First-principles data

Task: estimate the DFT-PBEsol result for triclinic K4AsP3H4 (P1).
Answer: energy relative to the composition-weighted average of KPH and KAsH in their P1 forms 4.208 meV/atom

Q: What does r²SCAN+rVV10 give for the (110) surface plane of tetragonal intermetallic Ir3InAl2 (P4/mmm) (t_film = 6.3 Å)?
A: The near-Fermi-level density of states (DOS, window half-width ≈ 0.2 eV) is 0.645 states/eV per atom.